| Crystal | Space group | System | Theory | Remark | Result |
|---|---|---|---|---|---|
| gas-phase reaction AlH2(Me-amd) → AlH(CH3NC(CH2)NCH3) + H2 | - | Me-amd: N,N'-dimethylacetamidinate | transition-state theory on ωB97M-V//PBE0-D3(BJ) with Lindemann falloff | this method missed its lab check on main-group rates | log10 of the rate constant in s⁻¹ (300 °C, in 100 Pa of N2) -8.2 |
| reaction Al(CH3CH(CH2)CH3)2(hfac)* → Al(CH3CH(CH2)CH3)2* + hfac* on Al-terminated θ-CuAl2(001) | - | hfac: hexafluoroacetylacetonate | harmonic transition-state theory on rev-vdW-DF2 | this method missed its lab check on barriers; DFT didn't follow the whole path | log10 of the forward rate constant in s⁻¹ (200 °C) 5.2; log10 of the forward rate constant in s⁻¹ (300 °C) 6.8; log10 of the forward rate constant in s⁻¹ (400 °C) 7.9; log10 of the reaction probability per collision from the gas (300 °C) 0.0 |
| reactant complex of the gas-phase reaction Ru(C2H5)Cp(CO) + SiH3OH → RuH(OSiH3)(C2H5)Cp(CO) | - | singlet; second reactant: a molecular model of a lone silanol, in its smallest model; surface modeled: silica | ωB97X-D3(BJ) | - | H-O distance (bond that the reaction breaks) 0.97 Å; H-O Mayer bond order (bond that the reaction breaks) 0.88; Ru-H distance (bond that the reaction forms) 2.54 Å; Ru-H Mayer bond order (bond that the reaction forms) 0.03; Ru-O distance (bond that the reaction forms) 3.50 Å; Ru-O Mayer bond order (bond that the reaction forms) 0.00 |
| the gas-phase ion-pair formation e⁻ + CH3CF2CH3 → CH3CFCH3⁺ + F⁻ + e⁻ | - | parent molecule: 2,2-difluoropropane | PBE0-D3(BJ)//ωB97X-D3(BJ) | not checked against measurements | thermochemical threshold energy at 0 K 8.91 eV |
| bare Cu(111) | - | tetraisopropoxohafnium adsorbed on a full inhibitor layer of butanethiol (bound by BuSH → C4H9S* + ½ H2; 6.1 per nm²), less one molecule per cell,, 1.48 nm² cell, gas at 10 Pa | transition-state theory on rev-vdW-DF2//r2SCAN+rVV10 | not checked against measurements; with estimated vibrations | log10 of the equilibrium fractional coverage by the intact molecule, ignoring reactions (250 °C) -9.6 |
| *CH3C(CH3)NCCH → *CH3C(CH2)NCCH + *H on the Co/Si-terminated CoSi(100) facet | - | - | rev-vdW-DF2 | not checked against measurements | reaction energy (each species adsorbed separately) -0.05 eV |
| MoO2(CH3C(O)CC(CH3)O)(acac) adsorbed on Mo(110) | - | acac: acetylacetonate | optB88-vdW//rev-vdW-DF2 | the same calculation in rev-vdW-DF2 missed its lab check; close to its periodic image, so may depend on the cell's size | formation energy (against Mo(s), CH4(g), H2O(g) and H2(g)) 3.38 eV |
| a bilayer of H-WSTe (S-W-Te from the bottom) on WSe2 in AbA CbC stacking | - | sites lettered from the bottom, anions in capitals, strained to a common lattice | DFT (LDA) | not checked against measurements | valence band maximum relative to the vacuum above -3.838 eV; conduction band minimum relative to the vacuum above -3.305 eV |
| Al-substituted wurtzite Ga0.75Sc0.25N (33.3% cation-site substitution) | - | stress-free, one quasi-random Ga20Al16Sc12N48 cell | hybrid DFT (HSE06) | not checked against measurements | lattice constant a 3.249 Å; lattice constant c 5.113 Å |
| gas-phase reaction GaCl2(NH2) → GaCl2 + NH2 | - | - | ωB97M-V//PBE0-D3(BJ) | not checked against measurements | bond dissociation enthalpy at 298 K 361.0 kJ/mol; Gibbs energy of reaction at 298 K and 1 bar 314 kJ/mol; Gibbs energy of reaction at 500 K and 1 bar 282 kJ/mol; Gibbs energy of reaction at 700 K and 1 bar 251 kJ/mol |
| ScAl7N8 | No. 8 | Mo(Al) center, an ordered alloy, on the 2a site with 4 N neighbours at a mean 1.91 Å | DFT (r2SCAN) | - | Bader charge of the Mo atom (defect charge +3) 2.33 e; Bader charge of the Mo atom (defect charge +2) 2.10 e; Bader charge of the Mo atom (defect charge +1) 1.85 e; Bader charge of the Mo atom (defect charge 0) 1.54 e; Bader charge of the Mo atom (defect charge -1) 1.16 e; Bader charge of the Mo atom (defect charge -2) 0.69 e |
| gas-phase reaction GaH2(SH) → GaH + H2S | - | - | PBE0-D3(BJ) | not checked against measurements | activation enthalpy at 298 K (one step) 220.2 kJ/mol; activation entropy at 298 K and 1 bar (one step) 14 J/(mol K) |
| H_i near the interface of nitrided SiO2 with polar-face 4H-SiC | - | 1.5 Å into the amorphous SiO2 from interface 1, the Si face, (0001), of 4H-SiC against nitrided SiO2, bonded to 1 C at charge +2, bonded to 1 C at charge -1 | hybrid DFT (HSE06) | one site in one model | net spin moment (charge state -1) 0.00 μB; length of the H atom's shortest bond, to C (charge state -1) 1.097 Å; intrinsic atomic orbital (IAO) charge of the H atom (charge state -1) 0.21 e |
| In dopant on the Al sublattice at the (10-10)-plane 180° domain wall in wurtzite AlN | - | the zigzag inversion boundary IDB*, charge 0, one defect per 93 Å² of wall | r2SCAN on r2SCAN+rVV10 geometries | not checked against measurements | binding energy to the wall (positive if they attract) 0.008 eV; size of its energy difference between the two domains 0.000 eV |
| amorphous InGaZnO4 of low density (4.75 g/cm³) | - | In atom (bonded to 5 O; 3.93 Å from the defect) at interstitial H (charge -1; as H on metal; nearest metals Ga at 1.6 Å, In at 2.9 Å, Zn at 2.9 Å, In at 3.1 Å and Zn at 3.1 Å) | LAK on r2SCAN geometries | such values missed their lab check, which had only other elements; a learned potential made the glass; the structure isn't a minimum in HSE06; usually not the lowest form at this charge; includes a lasting rearrangement of the glass | quadrupole coupling C_Q of ¹¹⁵In -163 MHz |
| O vacancy in amorphous In–Ga–Zn–O with a cation ratio In:Ga:Zn of 1:4:1 | - | 174-atom sample no. 8 | HISS | a learned potential made the glass; not checked against measurements | long-range migration barrier from the deepest site (charge +2) 1.74 eV |
| O vacancy in amorphous In–Ga–Zn–O with a cation ratio In:Ga:Zn of 4:1:1 | - | 174-atom sample no. 1 | r2SCAN + transition-state theory | a learned potential made the glass; not checked against measurements | log10 of the defect's diffusivity in cm²/s (charge +2, at 100 °C) -18.1; log10 of the defect's diffusivity in cm²/s (charge +2, at 200 °C) -14.6; log10 of the defect's diffusivity in cm²/s (charge +2, at 300 °C) -12.4; log10 of the defect's diffusivity in cm²/s (charge +2, at 400 °C) -10.7 |
| partially Br-substituted Si(100)-(2×1):H (one H per dimer atom, 6.8 H nm⁻² exchanged for Br) | - | 1.18 nm² cell | r2SCAN+rVV10 | this method missed its lab check on level shifts | shift of the vacuum level from the unmodified surface (against the potential deep in the slab) 0.84 eV |
| single Mg atom on free-standing graphene with a C monovacancy whose 3 edge atoms are substituted by N | - | - | rev-vdW-DF2 on r2SCAN+rVV10 geometries | not checked against measurements; leaving the opening costs more | barrier to pass through the sheet from where it lands 2.11 eV |
| gas-phase dissociative electron attachment e⁻ + GeH3(SMe) → GeH2(SMe)⁻ + H | - | - | r2SCAN-D4//ωB97X-D3(BJ) | not checked against measurements | thermochemical threshold energy at 0 K 1.38 eV |
| Mn at the (10-13)[1-210] symmetric tilt grain boundary in hcp Ru | - | one solute atom per 0.67 nm² | DFT (r2SCAN) | not checked against measurements; the host has moments that may be an artifact | free-surface segregation energy from a substitutional site in bulk Ru (negative if bound) (solute left where the cleavage finds it) -0.92 eV |
| amorphous AlN | - | one Ne atom | r2SCAN on r2SCAN+rVV10 geometries | not checked against measurements; a learned potential made the glass; in some cells counted from a lower form of the glass | solution energy at the lowest site (from the free gas, negative if bound, median over 5 cells) 1.17 eV |
| Tl-substituted In2O3 (Ia-3, 6.25% of the In sublattice, dopant concentration 1.9×10²¹ cm⁻³) | - | periodic array of neutral dopants, site beside 6 O, at the undoped r2SCAN lattice, site symmetry 2, no spin-orbit coupling | DFT (r2SCAN) | not checked against measurements; another form is close in energy, and other methods may prefer it | number of free carriers per dopant in the host's bands 0.00 |
| gallium-doped tetragonal ZrO2 (space group P42/nmc) with Ga on 6.25% of its cation sites and compensating vacancies on 1.56% of its O sites | - | clamped to the polar phase's (111) plane at -2% biaxial strain, in its own lowest orientation, one quasi-random Zr30Ga2O63 cell | DFT-PBEsol | the same calculation in r2SCAN+rVV10 missed its lab check | mean static permittivity (at fixed strain) 48.2; static permittivity normal to the film (at fixed strain, with its fourfold axis at about 55° to the film's normal) 66.1; lowest principal static permittivity (at fixed strain) 20.2; middle principal static permittivity (at fixed strain) 38.8; highest principal static permittivity (at fixed strain) 85.6 |
| atomic H adsorbed on bare NiSi(010), in the setting Pnma, whose b is the shortest axis | - | coverage 0.89 per nm² | rev-vdW-DF2 | not checked against measurements; may include a relaxation of the slab itself; the thin slab distorts; the surface is metastable, as it has a lower form | adsorption energy (negative if bound) -2.95 eV; adsorption energy (against half a free H2 molecule) -0.52 eV |
| SiF3 on Si-terminated Mo3Si(110) | - | - | rev-vdW-DF2 | - | shortest bond from adsorbate Si to surface Mo 2.54 Å; F-Si bond length within the adsorbate 1.62 Å |
| Sr-substituted polar orthorhombic Hf0.5Zr0.5O2 with Sr on 6.25% of cation sites and 3.12% of the O sites vacant to compensate it | - | (001) film at 0% biaxial strain, one quasi-random Hf15Zr15Sr2O62 cell | DFT (r2SCAN) | not checked against measurements | mean static permittivity (at fixed strain) 24.1; static permittivity normal to the film (at fixed strain) 26.2; mean optical permittivity 4.75; static permittivity along the long axis a (at fixed strain) 21.7; static permittivity along b (at fixed strain) 24.3; static permittivity along the polar axis c (at fixed strain) 26.2 |
| surface step AlH3(N(CH3)3)* → AlH3* + N(CH3)3* on the Al/Ni-terminated NiAl(110) surface | - | - | harmonic transition-state theory on r2SCAN+rVV10//rev-vdW-DF2 | the same calculation in rev-vdW-DF2 missed its lab check on barriers; only an estimate, as no saddle converged | log10 of the forward rate constant in s⁻¹ (200 °C) 5.3; log10 of the forward rate constant in s⁻¹ (300 °C) 6.9; log10 of the forward rate constant in s⁻¹ (400 °C) 8.1; log10 of the backward rate constant in s⁻¹ (300 °C, per site at unit coverages) 9.6; log10 of the reaction probability per collision from the gas (300 °C) 0.0 |
| gas-phase dissociative ionization e⁻ + GaMe3(CO) → GaMe2(CO) + CH3⁺ + 2 e⁻ | - | - | PBE0-D3(BJ)//ωB97X-D3(BJ) | not checked against measurements | thermochemical threshold energy at 0 K 12.69 eV |
| F-43m phase of InAs with B-for-In substitution at 6.25% of the In positions (doping level 1.1×10²¹ cm⁻³) | - | periodic array of neutral dopants, at the undoped r2SCAN+rVV10 lattice, no spin-orbit coupling | DFT (r2SCAN) | not checked against measurements; the doped cell's gap is inverted; the doped cell is a semimetal | shift of the valence band edge on doping (aligned at the host's cores) -0.011 eV; spectral weight kept by the valence band edge 91 %; share of the valence band edge on B 0.6 %; shift of the conduction band edge on doping (aligned at the host's cores) -0.200 eV; spectral weight kept by the conduction band edge 94 %; share of the conduction band edge on B 3.6 % |
| vacant O site near the boundary between non-crystalline Al2O3 and non-crystalline SiO2 | - | 4.5 Å into the amorphous SiO2 from interface 2, at a site bonded to 2 Si | hybrid DFT (HSE06) | one site in one model; a metastable level; not converged with the cell's size; this method missed its lab check; includes rebonding | vertical level above valence band of amorphous Al2O3 (charge +2 to +1) 5.30 eV; relaxation energy after the vertical transition (charge +2 to +1) 2.27 eV; vertical level above valence band of amorphous Al2O3 (charge +1 to +2) 0.73 eV; relaxation energy after the vertical transition (charge +1 to +2) 2.30 eV; mass-weighted displacement ΔQ between the charge states (+2/+1) 12.7 amu^½ Å |
| rutile GeO2 | No. 136 | v(Ge) center, charge 0, spin 1, about Cs symmetry | PBEsol on HSE06 geometries | a lower, rearranged state exists; the state is in doubt; the ground state is unsure | net spin on all the Ge atoms 0.04 electrons; net spin on all the O atoms 1.97 electrons |